Computed values

CdCr<sub>2</sub>VO<sub>6</sub> (space group R3), uniaxial strain ε = +2% along [11-20] | HSEsol | magnetization M 0.70 μB/atom
LaLuNi<sub>4</sub>Ga<sub>2</sub> (space group P-6m2) | HSE12s | calculated bandgap 0.00 eV